Relaxed structures from a DFT study of the gas-phase oxidative addition Rh(MeCp) + CH3CH2I → Rh(C2H5)(MeCp)I

They can include metastable forms and fragments. Learned potentials proposed many of the starting structures.

A free molecule (8 C, 12 H, 1 I and 1 Rh atoms, singlet), relaxed in ωB97X-D3(BJ):
22
pbc="F F F"
Rh -0.395 0.154 -0.422
C 0.632 1.452 -1.595
H 1.226 2.169 -1.016
H 1.187 1.002 -2.424
C -0.771 1.85 -1.883
H -1.077 2.834 -1.504
H -1.564 1.115 -1.361
H -1.092 1.684 -2.921
C 1.461 -2.251 0.752
H 1.703 -2.787 1.684
H 1.036 -2.964 0.033
H 2.393 -1.852 0.326
C 0.491 -1.145 1.035
C -0.953 -1.294 1.183
H -1.508 -2.21 0.982
C -1.492 -0.052 1.542
H -2.549 0.173 1.682
C -0.406 0.904 1.622
H -0.501 1.954 1.899
C 0.813 0.203 1.385
H 1.816 0.627 1.399
I -0.451 -1.565 -2.397

The reactants' complex (8 C, 12 H, 1 I and 1 Rh atoms, triplet), relaxed in ωB97X-D3(BJ):
22
pbc="F F F"
Rh 0.571 0.205 0.242
C -1.981 2.014 -1.084
H -2.311 1.173 -1.712
H -2.563 1.989 -0.15
H -2.235 2.949 -1.612
C -0.507 1.933 -0.805
C 0.488 1.374 -1.666
H 0.3 0.922 -2.64
C 1.772 1.562 -1.056
H 2.734 1.283 -1.486
C 1.571 2.244 0.183
H 2.35 2.555 0.878
C 0.17 2.465 0.337
H -0.31 2.971 1.176
C 0.083 -3.525 0.419
H 0.808 -2.879 -0.102
H -0.886 -3.424 -0.091
H 0.42 -4.57 0.323
C -0.021 -3.152 1.885
H 0.938 -3.238 2.411
H -0.779 -3.738 2.422
I -0.614 -1.113 2.127
